When NiRh2ZnC (P4/mmm, tetragonal) is calculated with DFT (r2SCAN), the worst-axis ρ0λ is 50.3 ×10⁻¹⁶ Ω m².
We ran DFT (r2SCAN) on LaCu2 (P6/mmm, hexagonal) and found that its worst-axis ρ0λ is 15.8 ×10⁻¹⁶ Ω m².
When AgGeS2 (Pmn21) is calculated with DFT (r2SCAN), the worst-axis ρ0λ is 888 ×10⁻¹⁶ Ω m².
We ran DFT (r2SCAN) on Sr3Pt4Zn4 (Immm, orthorhombic) and found that its worst-axis ρ0λ is 24.1 ×10⁻¹⁶ Ω m².
We ran DFT (r2SCAN) on V2CoPt6 (Fmmm, orthorhombic) and found that its worst-axis ρ0λ is 25.7 ×10⁻¹⁶ Ω m².
We ran r2SCAN+rVV10 on KRhP (P4/nmm, tetragonal) and found that its worst-axis ρ0λ is 297 ×10⁻¹⁶ Ω m².
When LuNi2B2 (C2/c) is calculated with DFT (r2SCAN), the worst-axis ρ0λ is 23.6 ×10⁻¹⁶ Ω m².
We ran DFT (r2SCAN) on Ba2Pd4ZnAs3 (P-4m2, tetragonal) and found that its worst-axis ρ0λ is 53.4 ×10⁻¹⁶ Ω m².